Simulation summary

Mo4SSe5Te2 in P3m1, neutral Mo vacancy (site 3 of 4), 36-atom cell; HSE06+D3(BJ); theoretical energy gap between occupied and unoccupied states 0.000 eV
hexagonal CaP in P$\bar{6}$2m, Te substituting for P (site 1 of 2), substitution level 1/18; optB86b-vdW; theoretical energy gap between occupied and unoccupied states 0.000 eV